Compound & System & Theory & Remark & Gibbs energy rise at 25 °C (between the two points that set ωB97M-V's barrier) [kJ/mol] \\
\hline
aqueous Si–N hydrolysis of the Si(OH)$_{3}$-NHSiH$_{3}$ cluster model of SiN_x with water as the attacking species & associative route in pure H₂O, 2 explicit waters in addition to the reactants & B3LYP-D4/C-PCM & this method missed its lab check; ωB97M-V's Si-N barriers are far below those from measured etch rates & 97.7 \\
aqueous SiF$_{3}$-Ge(SiH$_{3}$)$_{3}$ + F⁻ reaction (Si–Ge cleavage, SiGe cluster model) & 3 additional explicit H₂O, etchant at 1 mol L⁻¹, associative reaction path & B3LYP-D4/C-PCM & this method missed its lab check; rough, as its top isn't a saddle; ωB97M-V's barriers for Ge and SiGe are far above those from measured etch rates & 36.6 \\
Ge-O hydrolysis step in acidic wet etching of GeO$_{2}$ (modeled by the Ge(OH)$_{3}$-OGe(OH)$_{3}$ cluster) with aqueous H$_{3}$O⁺ & no additional explicit H2O molecules, 1 mol/L etchant, associative route & B3LYP-D4/C-PCM & this method missed its lab check; with so few waters the barrier may be far off & 68.2 \\
the aqueous cleavage of the Ta-O bond of TaO(OH)2-OTaO(OH)2 (a cluster model of Ta2O5) by HF & no further explicit waters, etchant at 1 mol/L, a path on which the metal first binds the new group & B3LYP-D4/C-PCM & this method missed its lab check; the metal has fewer neighbors than in many solids, so may react far more easily than its film; the metal may hold too few waters; ωB97M-V's barriers on metals are below measured ones; forms with a further bridge, which can be much lower, were left out & 56.1 \\
aqueous Si–N hydrolysis of the Si(NH$_{2}$)$_{3}$-NH$_{2}$ cluster model of SiN_x with water as the attacking species & associative route in pure H₂O, 2 explicit waters in addition to the reactants & B3LYP-D4/C-PCM & this method missed its lab check; ωB97M-V's Si-N barriers are far below those from measured etch rates & 79.7 \\
aqueous cleavage of the Si-N bond of SiCl(OH)2-NHSiH3 (a cluster model of nitride with leftover Cl) by two HF & associative route in 1 M pre-associated etchant with 3 extra explicit solvent waters & B3LYP-D4/C-PCM & this method missed its lab check; ωB97M-V's Si-N barriers are far below those from measured etch rates & 54.4 \\
aqueous oxidation of the Si-Si bond of SiH$_{2}$(OH)-SiH$_{3}$ (a silicon cluster model) by peracetic acid with HF & 3 additional explicit water molecules, 1 M preassociated etchant, stepwise oxidation & B3LYP-D4/C-PCM & this method missed its lab check & 72.0 \\
hydrolytic cleavage of the silicon–germanium bond of the SiGe model compound Si(GeH$_{3}$)(OH)$_{2}$-GeH$_{3}$ by H2O in an aqueous medium & associative route in pure H₂O, 6 explicit waters in addition to the reactants & B3LYP-D4/C-PCM & this method missed its lab check; ωB97M-V's barriers for Ge and SiGe are far above those from measured etch rates & 78.1 \\